At the HSE06 level, Al on Ge's site in Cs2GeCl6 in Fm-3m (remark: further charges may be stable) shows a trap level Et − Ev (+/-) of 1.21 eV and a trap depth Ec − Et (+/-) of 2.25 eV. At the r2SCAN+rVV10 with HSE06 band edges level, S_{i} in ordered Hg0.75Zn0.25S in P-43m, #215 (remark: further charges may be stable) shows a zero-phonon line energy E_ZPL for capture of a hole by the defect with charge +1 of 0.53 eV and a structural relaxation energy after a defect of charge +1 captures a hole of 0.88 eV. According to r2SCAN, a (111)-oriented NiZnSb surface in F-43m, #216 (terminated by Zn over Ni) has a vacuum work function of 4.06 eV. At the r2SCAN level, a (010)-oriented Ni5Si surface in Cmmm, #65 (terminated by 2 Ni over 2 Ni) shows a vacuum work function of 4.91 eV. At the HSE06 level, a (101)-oriented ordered In0.75Al0.25Sb surface in I-42m, #121 (terminated by half a layer of In over Sb, from the bulk band edges) shows an E_vac − E_CBM of 3.92 eV. According to r2SCAN with HSE06 band edges, MgBe2S3 in Cc, #9 has a p-type doping limit above the VBM of 0.06 eV and an EC − EF at the n-type dopability limit of 0.20 eV. According to HSE06, Al_{Ga}-Ti_{Ga} in beta-Ga2O3 in C2/m, #12 has a trap level Et − Ev (+/0) of 3.50 eV and a trap depth Ec − Et (+/0) of 0.69 eV. At the HSE06 level, V_{In} in AgInP2Se6 in P-31c, #163 shows a trap level Et − Ev (0/-) of 0.46 eV, a trap depth Ec − Et (0/-) of 0.99 eV, a trap level Et − Ev (-/2-) of 0.85 eV, a trap depth Ec − Et (-/2-) of 0.59 eV, a trap level Et − Ev (2-/3-) of 1.30 eV and a trap depth Ec − Et (2-/3-) of 0.15 eV. According to HSE06, V_{Sc} in pyrochlore Sc2Si2O7 in Fd-3m, #227 has a trap level Et − Ev (2-/3-) of 1.02 eV and a trap depth Ec − Et (2-/3-) of 4.65 eV. At the r2SCAN+rVV10 level, a (101)-oriented Ba2GeS4 surface in Pnma, #62 (terminated by 2 S over Ba, S and Ge) shows a calculated surface electronic gap of 2.25 eV. At the r2SCAN+rVV10 level, Cu5Sn2Te7 in C2, #5 shows a calculated energy band gap of 0.00 eV. At the r2SCAN level, a neutral Co vacancy in NiAs-type CoSb in P63/mmc (Co-rich) shows a formation energy without structural relaxation of 0.30 eV and a total moment difference (final − initial) of 0.2 Bohr magnetons. At the r2SCAN+rVV10 level, the (010) surface of C3H12NNaO8P2 in P-1 (ending in O over H) shows an occupied surface-state level above the bulk VBM of 0.26 eV and an average surface stress (fxx + fyy)/2 (positive in tension) of -0.2 N/m. At the r2SCAN with HSE06 band edges level, a substitutional vanadium impurity at the Ta site in Sr4Ta2O9 in P63/m, #176 (remark: further charges may be stable) shows a trap level Et − Ev (+/0) of 1.21 eV, a trap depth Ec − Et (+/0) of 4.68 eV, a trap level Et − Ev (0/-) of 3.99 eV, a trap depth Ec − Et (0/-) of 1.90 eV, a trap level Et − Ev (-/2-) of 5.01 eV and a trap depth Ec − Et (-/2-) of 0.88 eV. At the r2SCAN with HSE06 band edges level, K_{Ba} in Ba2MgC6O6N6 in R-3, #148 (in equilibrium with the host's decomposition products) (remark: further charges may be stable) shows a defect formation energy ΔHD,q (q = 0, EF = EV) of 2.41 eV and a defect formation energy ΔHD,q (q = -1, EF = EV) of 3.67 eV. According to HSE06, CdPuO2(TeO3)2 in C2/m, #12 has a calculated single-layer band gap of 3.20 eV. At the PBE0 level, V_{O} in ordered Hf0.5Zr0.5O2 in Pc, #7 (ordered alloy phase) shows a trap level Et − Ev (2+/+) of 4.12 eV, a trap level Et − Ev (+/0) of 4.24 eV, a trap level Et − Ev (0/-) of 5.50 eV and a trap level Et − Ev (-/2-) of 5.67 eV. According to r2SCAN, Li on Mg's site next to N on O's site in MgO in Fm-3m has a trap level Et − Ev (3+/0) of 0.26 eV, a trap level Et − Ev (0/-) of 1.03 eV and a trap level Et − Ev (-/2-) of 2.70 eV. At the r2SCAN level, a (110)-oriented ordered Rb0.5Li0.5F surface in C2/c, #15 (terminated by LiF over RbF, from the bulk band edges) shows an E_vac − E_CBM of 0.39 eV. According to r2SCAN with HSE06 band edges, Zn_{Cu} in LiCuO in I4/mmm, #139 (in the growth environment that most promotes this defect) has a formation energy (EF = Eg/2) of 1.67 eV. According to r2SCAN, neutral V_{Sr} in Sr2SnO4 in P42/ncm, #138 (Sr-rich conditions) has a formation energy without structural relaxation of 10.31 eV and a total moment difference (final − initial) of 2 Bohr magnetons. At the r2SCAN+U level, a neutral Gd vacancy in GdVO3 in Pnma (Gd-rich) shows a defect formation enthalpy ΔHf of 6.81 eV. At the r2SCAN+rVV10 level, a configurationally random alloy of PtTeS in P-3m1, #164 shows a ΔHf of -0.38 eV per atom. According to r2SCAN with HSE06 band edges, F vacancy in InAsF6 in R-3 (remark: further charges may be stable) has a trap level Et − Ev (+/0) of 0.95 eV, a trap depth Ec − Et (+/0) of 3.83 eV, a trap level Et − Ev (0/-) of 1.82 eV and a trap depth Ec − Et (0/-) of 2.96 eV.